1. HfZr3Al2C2 [No. 156]: LAK mean density of states in a window of roughly ±0.4 eV centred on EF 0.304 states/eV per atom
2. Zr5Te6 [No. 164], Y substituting for Zr (site 1 of 4), 1 in 15: HSE12s mean density of states in a window of roughly ±0.4 eV centred on EF 0.497 states/eV per atom
3. CoPtNiAl3 [No. 123], Au substituting for Pt, 1 in 8: optPBE-vdW (remark: doubtful: the cells may differ in a second way, such as a distortion that only some of them made, so their differences needn't come from the stated change) mean density of states in a window of roughly ±0.4 eV centred on EF 0.419 states/eV per atom
4. PdAu2Sn2 [No. 15]: HSE06 mean density of states in a window of roughly ±0.4 eV centred on EF 0.302 states/eV per atom
5. Pt2Pd [No. 139]: r²SCAN mean density of states in a window of roughly ±0.4 eV centred on EF 1.503 states/eV per atom
6. Zr4NiC3 [P63/mmc]: HSE06 mean density of states in a window of roughly ±0.4 eV centred on EF 0.233 states/eV per atom
7. ordered Ba0.5Ca0.5 [No. 166]: r²SCAN mean density of states in a window of roughly ±0.4 eV centred on EF 1.399 states/eV per atom
8. ScTiIr [P31m], Hf substituting for Ti, 1 in 9: HSE12s mean density of states in a window of roughly ±0.4 eV centred on EF 0.765 states/eV per atom
9. La4Pt2Pd6Al7Ni [No. 38], middle pair: HSE06 mean density of states in a window of roughly ±0.4 eV centred on EF 0.565 states/eV per atom
10. IrCoPbO6 [No. 149], neutral interstitial F, 27-atom cell: vdW-DF2 (remark: doubtful: the cells may be in different spin or electronic states, so their differences needn't come from the stated change) mean density of states in a window of roughly ±0.4 eV centred on EF 0.560 states/eV per atom
11. MgIn8Bi6 [R-3], Sb substituting for Bi, 1 in 12: r²SCAN mean density of states in a window of roughly ±0.4 eV centred on EF 0.378 states/eV per atom
12. Ag4Zn2Al [No. 65]: HSE12s (remark: doubtful) mean density of states in a window of roughly ±0.4 eV centred on EF 0.240 states/eV per atom